amorphous InGaZnO4 of low density (5.53 g/cm³), Ga atom (bonded to 4 O; 3.99 Å from the defect) at an O vacancy holding two H (charge +2; as one H on metal and a hydroxyl; the missing O was bonded to 2 In, 1 Ga and 1 Zn; nearest metals Ga at 1.7 Å, Zn at 2.0 Å, In at 2.6 Å, In at 2.9 Å and Ga at 3.1 Å) by DFT-r2SCAN (remark: not checked against measurements; a learned potential made the glass; without the cell's charged background, about 0.2 eV higher per unit of positive charge; with the core hole its sign may differ) => initial-state Ga 1s core-level binding energy shift relative to the Ga average in the defect-free film 0.29 eV, Ga 1s BE shift (initial state only, same atom, defective minus pristine) 0.07 eV